* yttrium manganese chromium silicide (YMnCrSi₂) [I4̄m2], substitutional La impurity at the Y site (La_Y), on 1 of 5 sublattice sites: DFT-HSE06 average DOS within approximately ±0.4 eV of the Fermi level 0.256 states/eV per atom, spin polarization near EF 20.78 %, net spin magnetization integrated over the cell 1.129 Bohr magnetons, largest single-site spin moment (m_max) 4.055 Bohr magnetons
* Sb₂SSe₂ [R3̄m], atomically thin sheet, 1 layer thick: r²SCAN+D3(BJ) cleavage energy Ecl 0.33 J m⁻²
* Ca₂BiSbO₆ [R3̄], substitutional Sn impurity at the Sb site (Sn_Sb), on 1 of 4 sublattice sites: DFT-HSE06 (remark: doubtful: it includes the strain energy of another functional's geometry) energy of substitution 1.39 eV
* Ta2NbSiC4 [P3m1]: DFT-PBEsol stiffness matrix element C33 377.5 GPa, stiffness matrix element C44 53.61 GPa, polycrystalline Poisson's ratio ν (Hill average) 0.340, polycrystalline longitudinal elastic wave velocity vl 6.097 km/s, aggregate shear-wave velocity VS 3.002 km/s, Debye temperature from elastic constants 426.9 K